DFT results

Ba₂PdAu₄Ge₃ (space group P-4m2) by r2SCAN => interband ε2 (3 eV) 7.8, interband ε2 (5 eV) 6.4
Pd₉Cu₂In (space group P4/mmm) by r2SCAN => interband ε2 (0.5 eV) 146, interband ε2 (0.75 eV) 55, interband ε2 (1 eV) 33, interband ε2 (1.25 eV) 28, interband ε2 (1.5 eV) 24, interband ε2 (2 eV) 17
Ca₃La₃YS₈ (space group R-3m) by r²SCAN+rVV10 => interband ε2 (3 eV) 0.29, interband ε2 (5 eV) 4.1
CaRhGeSi2 (space group I4mm) by r2SCAN => interband ε2 (0.5 eV) 78, interband ε2 (0.75 eV) 69, interband ε2 (1 eV) 44, interband ε2 (1.25 eV) 31, interband ε2 (1.5 eV) 32, interband ε2 (2 eV) 14